Simulation summary

With PBEsol+U, we obtain for Sc3TiO6 (P-1) a highest polar longitudinal frequency of 721 cm-1.
Calculations on KNaTeO3·3H2O (P31c) with r2SCAN yield a highest polar longitudinal frequency of 3428 cm-1.
Calculations on AlAsSe3 (C2/m) with r2SCAN and r2SCAN+rVV10 yield a highest polar longitudinal frequency of 407 cm-1.
Calculations on K2CdAu4S4 (Ibam) with r2SCAN yield a highest polar longitudinal frequency of 359 cm-1.